DFT results

r2SCAN meta-GGA run on NaLaHf2O6 (Pmn2_1) finished: mass per unit volume = 7.72 g/cm³, energy relative to the most stable decomposition products = 19 meV per atom, cohesion energy = 7.00 eV atom⁻¹
r2SCAN+rVV10 run on TlAlO3 (Pnma) finished: magnetization M = 0.00 μB per atom
r2SCAN meta-GGA run on ordered BeTe0.5Se0.5 (Pna2_1) finished: ΔEf = -0.67 eV atom⁻¹
HSE06 hybrid DFT run on PbS (P-1) finished: calculated minimum direct band gap = 1.82 eV; vs lab value: PbS (rocksalt, Fm-3m): smallest direct gap 0.41 eV (300 K)